DFT results

We ran r2SCAN+rVV10+SOC on the (100) surface of SrRhZn (space group P4/nmm) (6.7 Å film) and found that its work function φ is 3.3 eV.
We ran r2SCAN+SOC on Ti$_{3}$Pt$_{2}$Ga (space group P4/mmm) and found that its density of states within about 0.4 eV of the Fermi energy is 0.891 states/eV per atom.